cubic strontium stannate, biaxial ε∥ = -1.5%, (111) plane | BLYP+D3(BJ) | strain energy 5.483 meV per atom | average of the two in-plane principal stresses (tension taken as positive) -4.220 GPa
MnPt4Cd3 (Pmmm) | DFT (PBEsol) | polycrystalline longitudinal sound velocity 4.096 km/s | shear sound speed (polycrystalline) 1.998 km/s | θD from elastic constants 264.6 K
C4H5N3O5 (P-1) | DSH | computed direct band gap 5.447 eV
Sc4Ba3O9 (R-3), biaxial ε∥ = -3%, (0001) plane | r2SCAN meta-GGA | atomic volume 14 Å3/atom
ZrHf2Se4Te2 (P-3m1), biaxial ε∥ = +1%, (0001) plane | HSE03 (remark: doubtful: the gap is so narrow that the bands may be crossed or inverted) | computed direct band gap 0.686 eV
NbPtS2Se2 (Pm) | vdW-DF-cx | density of states within about 0.2 eV of the Fermi energy 0.527 states/eV per atom
CrMo8 (I4/mmm) | r²SCAN+rVV10 | computed band gap 0.0 eV
Ca2MgTe3 (Immm) | mTASK (remark: doubtful) | electron effective mass m* 0.35 m₀